{"compound": "cyclo[CCCHCHCHCH] adsorbed on Si-terminated Mo5Si3(110)", "method": "optB88-vdW//rev-vdW-DF2", "remark": "the same calculation in rev-vdW-DF2 missed its lab check", "formation energy with CH4(g) and H2(g) as reference states [eV]": 5.97}